Calculated properties

At the LAK on r2SCAN geometries level, an O atom (bonded to 2 In and 1 Ga; 3.48 Å from the defect) at an O vacancy holding one H (charge -1; as H on metal; the missing O was bonded to 1 In and 2 Ga; nearest metals Ga at 1.6 Å, Ga at 2.2 Å, In at 2.5 Å, Ga at 2.7 Å and Ga at 3.5 Å) in amorphous phase of In-Ga-Zn-O with 2:3:1 cation stoichiometry (remark: such values missed their lab check; a learned potential made the glass; it may ionize in a larger cell; metals trap two of the electrons, and in HSE06 such forms are almost never as stable as charge +1) shows a quadrupole coupling C_Q of ¹⁷O of 5.21 MHz.
According to B2GP-PLYP-D3(BJ)//ωB97X-D3(BJ), the gas-phase dissociative ionization e⁻ + Ta(CH2Ph)Cl4 → Ta(CH2Ph)Cl3 + Cl⁺ + 2 e⁻ (remark: not checked against measurements) has a thermochemical threshold energy at 0 K of 16.79 eV.